monoclinic Mg2SnGeN4 in No. 7 | HSE06 | calculated minimum direct band gap 3.10 eV | calculated band gap including spin-orbit coupling 3.10 eV | theoretical density 4.82 g/cm^3 | energy relative to the most stable decomposition products 6 meV atom⁻¹
orthorhombic CsCuTe in No. 63 | HSE06 | calculated minimum direct band gap 2.83 eV | calculated band gap including spin-orbit coupling 2.63 eV
wurtzite MgTe | HSE06 | calculated minimum direct band gap 3.37 eV [measured: band gap = 3.49 eV (β, wurtzite, direct)]
orthorhombic ordered Hg0.25Zn0.75Te in No. 31 | HSE06 | calculated minimum direct band gap 1.65 eV | calculated band gap including spin-orbit coupling 1.35 eV